First-principles data

We ran PET-OMat-S (machine-learned potential) on the (111) surface of RuAg2 in Fm-3m (3.6 Å film) and found that its E$_{surf}$ is 0.77 J m⁻².
When the (100) facet of CoNi$_{4}$Si$_{10}$ in C2/m (film 11.0 angstroms in thickness) is calculated with MACE-MPA-0 (machine-learned potential), the E$_{surf}$ is 1.42 J m⁻².
When the (11-20) facet of millerite (NiS) (film 18.8 angstroms in thickness) is calculated with optB86b-vdW (remark: doubtful: it includes the strain energy of another functional's geometry), the E$_{surf}$ is 0.92 J m⁻².
We ran SCAN on the (11-20) surface of Al2GaAs3 in P3m1 (6.0 Å film) (remark: doubtful: it includes the strain energy of another functional's geometry) and found that its E$_{surf}$ is 0.88 J m⁻².
We ran GGA-PBE on the (010) surface of FeB-type YNi in Pnma (6.1 Å film) (remark: doubtful: it includes the strain energy of another functional's geometry) and found that its E$_{surf}$ is 1.29 J m⁻².
When the (110) facet of SnGeTe$_{2}$ in P4/mmm (film 6.1 angstroms in thickness) is calculated with GGA-PBEsol, the E$_{surf}$ is 0.18 J m⁻².
We ran PBEsol+D3(BJ) on the (010) facet of Cd$_{3}$SeTe$_{2}$ in Imm2 (film 13.5 angstroms in thickness) (remark: doubtful: it includes the strain energy of another functional's geometry) and found that its E$_{surf}$ is 0.54 J m⁻².
We ran GGA-PBE on the (010) facet of InGaAsSb in Pmm2 (film 11.0 angstroms in thickness) and found that its E$_{surf}$ is 0.41 J m⁻².
When the (010) facet of YNbO$_{4}$ in Imm2 (film 6.6 angstroms in thickness) is calculated with PET-OMat-S (machine-learned potential), the E$_{surf}$ is 0.71 J m⁻².
We ran GGA-PBEsol on the (100) surface of LiGaSSe in Pmn21 (3.9 Å film) and found that its E$_{surf}$ is 0.27 J m⁻².
When the (100) facet of ZrTiSi$_{2}$ in Pmn2$_{1}$ (film 5.6 angstroms in thickness) is calculated with LDA (remark: doubtful: it includes the strain energy of another functional's geometry), the E$_{surf}$ is 2.18 J m⁻².
We ran GGA-PBE on the (100) surface of Pt2GeSi in Pmn21 (3.6 Å film) (remark: doubtful: it includes the strain energy of another functional's geometry) and found that its E$_{surf}$ is 0.81 J m⁻².
We ran spline MEAM (force field) on the (111) surface of Mo in Im-3m (3.6 Å film) and found that its E$_{surf}$ is 3.22 J m⁻². As measured, Mo (bcc, Im-3m) has a mean surface energy of 2.2 J/m².
We ran GGA-PBEsol on the (100) facet of Al$_{6}$P$_{3}$As$_{2}$Sb in C2 (film 6.0 angstroms in thickness) and found that its E$_{surf}$ is 0.90 J m⁻².
We ran PET-OMat-S (machine-learned potential) on the (110) facet of HfTiGe$_{2}$Si$_{2}$ in F222 (film 8.6 angstroms in thickness) and found that its E$_{surf}$ is 1.74 J m⁻².
We ran r²SCAN on the (010) facet of Pt$_{3}$NiSi$_{4}$ in P2$_{1}$/m (film 7.1 angstroms in thickness) and found that its E$_{surf}$ is 1.64 J m⁻².
When the (11-20) facet of Cd$_{2}$SSe in R-3m (film 4.0 angstroms in thickness) is calculated with GGA-PBE, the E$_{surf}$ is 0.30 J m⁻².
When the (110) facet of CrAu$_{4}$ in I4/m (film 4.6 angstroms in thickness) is calculated with RPBE, the E$_{surf}$ is 1.06 J m⁻².
We ran BLYP on the (110) facet of fcc Sn (film 5.1 angstroms in thickness) (remark: doubtful: it includes the strain energy of another functional's geometry) and found that its E$_{surf}$ is 0.03 J m⁻². When Sn (I41/amd) is measured, the mean surface energy is 0.685 J/m² (at the melting point).
We ran PBEsol+D3 on the (100) surface of BaS2 in Cmmm (10.8 Å film) (remark: doubtful: it includes the strain energy of another functional's geometry) and found that its E$_{surf}$ is 1.00 J m⁻².
We ran GGA-PBEsol on the (10-10) facet of Mg$_{2}$Pb in P-3m1 (film 14.7 angstroms in thickness) and found that its E$_{surf}$ is 0.63 J m⁻².
We ran PET-OMat-S (machine-learned potential) on the (100) surface of Pb5Se4Te in C2/m (6.3 Å film) and found that its E$_{surf}$ is 0.39 J m⁻².
When the (110) facet of Ni$_{3}$In$_{2}$Bi$_{2}$ in C2/m (film 4.0 angstroms in thickness) is calculated with GGA-PBEsol (remark: doubtful: it includes the strain energy of another functional's geometry), the E$_{surf}$ is 1.04 J m⁻².
We ran GGA-PBEsol on the (010) facet of MgSb$_{2}$ in P2$_{1}$/m (film 6.0 angstroms in thickness) and found that its E$_{surf}$ is 0.51 J m⁻².